Computed values

trigonal potassium manganese bismuth chloride KMnBiCl₆ [#149] (collinear AFM, moments changing sign from one (0001) plane to the next) was studied in r2SCAN, where its volume equals 30.3 Å³ per atom.
Within r2SCAN, cubic AsCu₃Se₄ [#215] (uniaxial strain ∥ [001]: -3%) is found to have a density of states within about 0.2 eV of the Fermi level of 0.372 states/eV per atom, an energy relative to the unstrained cell of 2.621 meV/atom and a uniaxial stress, positive in tension of -1.193 GPa.